When rhombohedral Gd3 O1 Zn1 (R-3m) (on the lattice of MgGd3O) is calculated with DFT (PBEsol), the mean nearest-neighbor separation is 2.607 Å and the mean distance between the zinc site and the 12 closest atoms is 3.406 Å.